The band of the umbrella of CH3 bonded to N (4 modes per cell) at the reacting site after the step N-H* + HfCp(NMe2)3 → N-Hf(C5H5)(NMe2)2* + HNMe2 on β-Si3N4(0001) surface terminated with 6.0 NH2 and 6.0 NH per nm² (1.5 nm² cell) was studied in r2SCAN+rVV10 (remark: such values missed their lab check in r2SCAN+rVV10; the product may have lower forms), where its harmonic wavenumber of the band's lowest mode equals 1419 cm-1 and its harmonic wavenumber of the band's highest mode equals 1447 cm-1.